| Compound | Space group | Case | Functional | Computed E<sub>g</sub> [eV] | experimental value |
|---|---|---|---|---|---|
| Sr2AuAsO6 | C2/m | +1.5% biaxial strain in the (010) plane | HSE06 | 3.23 | - |
| Pt4B | R-3m | - | HSE06 | 0.00 | - |
| Na<sub>2</sub>AgTl<sub>3</sub>S<sub>6</sub> | C2/m | - | sX-LDA | 0.87 | - |
| InGaAlSb<sub>3</sub> | Cm | ε_[001] = -3%, uniaxial | PBEsol | 0.25 | - |
| RhAlCu<sub>2</sub> | Pmm2 | -3% biaxial strain in (001), no Poisson relaxation | r²SCAN | 0.00 | - |
| Sc<sub>3</sub>Au<sub>2</sub>Cu | P-3m1 | - | HSE06 | 0.00 | - |
| Ni<sub>2</sub>AuSn<sub>2</sub> | P3m1 | - | r²SCAN | 0.00 | - |
| InAlO<sub>3</sub> | R3c | -1% (10-10) biaxial strain | HSEsol | 4.06 | - |
| LiAgPb2S3 | Cm | - | WC | 0.35 | - |
| Bi | I4/mmm | - | HSE06 | 0.00 | Bi (phase not stated): band gap 0.8 eV (monolayer, planar honeycomb bonded to SiC(0001), topologically nontrivial gap) |
| MgPd<sub>2</sub>Ga | Fm-3m | - | WC | 0.00 | - |
| SnSeTe | Immm | at 4.5 GPa | rVV10 | 0.00 | - |